First-principles data

With HSE06, we obtain for a Cu-for-Zn substitution neighboring a vacancy on the Zn sublattice (Cu_Zn–V_Zn) in ZnO (charge -1, spin 1, about Cs symmetry, nucleus: Zn with 4 O at 1.96 to 2.01 Å, 3.28 Å from the atom with the most spin, mean of 2 alike) (remark: the isotropic part lacks core polarization) a ⁶⁷Zn principal hyperfine coupling constant (smallest in magnitude) of -2.10 MHz, a middle ⁶⁷Zn A-tensor principal value (ordered by magnitude) of -2.34 MHz and a ⁶⁷Zn HFC tensor eigenvalue of greatest magnitude of -2.89 MHz.